Calculated properties

Crystal & Symmetry & Theory & Result \\
\hline
CoVO3 & Cmcm & r2SCAN & net spin moment 0.80 μB/atom \\
RhAg4 & I4/m & AM05 & ΔH$_f$ 0.17 eV per atom \\